tetragonal rutile SnO₂, Sb(Sn)–V(Sn) center, charge -2, spin 1/2, about C1 symmetry, nucleus: Sn with 6 O at 1.93 to 2.12 Å, 2.09 Å from the atom with the most spin by HSE06 (remark: not fully relaxed) → site spin magnetisation (Voronoi-cell integration) -0.005 electrons, spin-up minus spin-down s occupation in the atom's PAW sphere -0.004 electrons, PAW-sphere p spin population of the atom -0.007 electrons, d-projected spin magnetization within the atom's PAW sphere -0.001 electrons, f-orbital spin population in the atom's PAW sphere 0.002 electrons
monoclinic ZrO2 (space group P21/c), La on Zr's site next to La on Zr's site, charge -1, spin 1/2, about C1 symmetry, nucleus: O with 2 Zr at 2.09 to 2.15 Å and 2 La at 2.39 to 2.40 Å, 2.52 Å from the atom with the most spin by r²SCAN on HSE06 geometries (remark: this charge is never the stable one) → site spin magnetisation (Voronoi-cell integration) 0.062 electrons
hexagonal La₂O₃ (space group No. 164), V(O)–Hᵢ center, charge -3, spin 1, on the O site with 4 La at a mean 2.39 Å, about C3v symmetry, nucleus: La with 7 O at 2.36 to 2.87 Å and 1 H at 2.38 Å, 3.76 Å from the atom with the most spin by r²SCAN on HSE06 geometries (remark: not fully relaxed) → site spin magnetisation (Voronoi-cell integration) 0.000 electrons
cubic Y₂O₃ (space group No. 206), Zr(Y)–Hᵢ center, charge -1, spin 1/2, on the Y site with 6 O at a mean 2.28 Å, about C1 symmetry, nucleus: Y with 6 O at 2.25 to 2.35 Å, 3.78 Å from the atom with the most spin by r²SCAN on HSE06 geometries → site spin magnetisation (Voronoi-cell integration) 0.065 electrons
AlN, Hf(Al)–Si(Al) center, charge -1, spin 1/2, about Cs symmetry, nucleus: Si with 3 N at 1.85 to 1.87 Å and 1 Hf at 2.58 Å, part of the defect, 2.58 Å from the atom with the most spin by r²SCAN on HSE06 geometries → site spin magnetisation (Voronoi-cell integration) 0.158 electrons
InP, S(P)–V(In) center, charge 0, spin 1, about Cs symmetry, nucleus: P with 4 In at 2.56 Å, 4.05 Å from the atom with the most spin, mean of 2 alike by r²SCAN on HSE06 geometries (remark: the ground state is unsure) → site spin magnetisation (Voronoi-cell integration) 0.046 electrons
monoclinic Ga₂O₃, Sn(Ga)–V(Ga) center, charge -1, spin 1/2, on the Ga site with 4 O at a mean 1.84 Å and the Ga site with 4 O at a mean 1.84 Å, about Cs symmetry, nucleus: Sn with 6 O at 2.02 to 2.06 Å, part of the defect, 3.71 Å from the atom with the most spin by DD-PBE0 on HSE06 geometries (remark: this charge is never the stable one) → site spin magnetisation (Voronoi-cell integration) 0.000 electrons
sinoite (Si₂N₂O), Ni(Si) defect, charge -2, spin 1, about C1 symmetry, nucleus: Si with 1 O at 1.65 Å and 3 N at 1.65 to 1.76 Å, 2.99 Å from the atom with the most spin by PBEsol on HSE06 geometries → site spin magnetisation (Voronoi-cell integration) 0.009 electrons
m-HfO₂, F(O)–Nb(Hf) center, charge 0, spin 1, on the O site with 3 Hf at a mean 2.08 Å, about C1 symmetry, nucleus: Nb with 6 O at 2.09 to 2.27 Å and 1 F at 2.22 Å, part of the defect and with the most spin by PBEsol on HSE06 geometries → site spin magnetisation (Voronoi-cell integration) 1.365 electrons
diamond (C), Pt(C) defect, charge -2, spin 1, about C3v symmetry, nucleus: Pt with 7 C at 1.89 to 2.52 Å, part of the defect and with the most spin by DD-PBE0 on HSE06 geometries (remark: the ground state is unsure) → site spin magnetisation (Voronoi-cell integration) 0.614 electrons
4H-SiC (space group No. 186), Mg(Si)–Ti(Si) center, 4H polytype, charge -1, spin 1/2, on the quasi-cubic site of Si and the quasi-cubic site of Si, about C1 symmetry, nucleus: Ti with 4 C at 1.92 to 2.03 Å, part of the defect, 4.97 Å from the atom with the most spin by r²SCAN on HSE06 geometries → site spin magnetisation (Voronoi-cell integration) 0.038 electrons
Ge, interstitial vanadium atom, at the measured lattice, charge +1, spin 2, about Td symmetry, nucleus: Ge with 4 Ge at 2.45 Å, 4.71 Å from the atom with the most spin, mean of 12 alike by HSE06 (remark: a mean over unlike nuclei or directions) → site spin magnetisation (Voronoi-cell integration) 0.004 electrons, spin-up minus spin-down s occupation in the atom's PAW sphere 0.001 electrons, PAW-sphere p spin population of the atom -0.001 electrons, d-projected spin magnetization within the atom's PAW sphere 0.001 electrons